Calculations on Cl substituting for P (site 3 of 4) in beta-ZnP2 (P21/c) (1 in 16) with MACE-MPA-0 (machine-learned potential) yield a substitution energy of 0.74 eV.

With GGA-PBEsol, we obtain for Mg substituting for Mn in MnCo2Sn (Fm-3m) (1 in 8) a substitution energy of 0.18 eV.

With GGA-PBEsol, we obtain for sulfur substituting for selenium in Pd₂Se₃ (R-3c, No. 167) (1 in every 24 substituted) a substitution energy of 0.06 eV.

With r2SCAN+SOC, we obtain for zirconium substituting for tantalum in MoTaW₄ (P2₁/m, No. 11) (1 in every 4 substituted) (remark: doubtful: it includes the strain energy of another functional's geometry) a substitution energy of 0.72 eV.